DFT results

Formula, System, Method, Remark, Atoms-in-molecules (AIM) charge on C in the ground state [e], "net Bader charge of the core-ionized carbon atom, core-hole charge included [e]", "Number of electrons gained by the adsorbate on core-hole formation from Bader analysis, which overestimates the charge transfer", Range of initial-state C 1s core-level shifts among like atoms (max − min) [eV]
amorphous SiO2 surface with OH at an areal density of 4.1 nm⁻², "C atom (bonded to H and 2 C; one of 4 alike) of intact adsorbed MgCp2, coverage 0.69 per nm²", r2SCAN on r2SCAN+rVV10 geometries, "one small patch, and a learned potential made the glass; the surface is metastable, as it has a lower form; partly dissociated, with a bond stretched by over 18%", -0.13, -1.24, 0.10, 0.22